First-principles data

crystal	space group	system	method	remark	result
Au2 Cd2 La1	I4/mmm, no. 139	-	DFT (PBEsol)	-	lowest optical phonon at the zone centre (negative if imaginary) 54.92 cm⁻¹; resistivity from phonons at 300 K (in the basal plane) 13.63 μΩ cm; resistivity from phonons at 300 K (along c) 18.09 μΩ cm; electron-phonon coupling constant λ 0.405; electrons' mean free path at 300 K 8.314 nm
Co2 Mg1 Mn1	P4/mmm, no. 123	(001)-plane biaxial strain: -0.75%	hybrid DFT (HSE06)	doubtful: it relaxed to a cell whose proportions differ from the given one's by over 8%	lowest optical phonon at the zone centre (negative if imaginary) 107.8 cm⁻¹
Mg1 S2 Se2 Zn3	R3m, no. 160	-	DFT (r2SCAN)	-	lowest optical phonon at the zone centre (negative if imaginary) 44.49 cm⁻¹
BaOCl	C2/m	-	HSE06+D3	-	lowest optical phonon at the zone centre (negative if imaginary) 70.62 cm⁻¹
La4In3Ga	R-3m	-	hybrid DFT (HSE06)	-	lowest optical phonon at the zone centre (negative if imaginary) 53.32 cm⁻¹
rock-salt CdS	-	(110)-plane biaxial strain: -1%	MACE-MPA-0 (machine-learned potential)	-	lowest optical phonon at the zone centre (negative if imaginary) 120.1 cm⁻¹
PbTe3	P4/mmm	on the lattice of SnTe3	DFT (PBEsol)	-	lowest optical phonon at the zone centre (negative if imaginary) 31.64 cm⁻¹
zircon-type ScVO₄	I4₁/amd, no. 141	external pressure of 4 GPa	hybrid DFT (HSE06)	-	lowest optical phonon at the zone centre (negative if imaginary) 99.09 cm⁻¹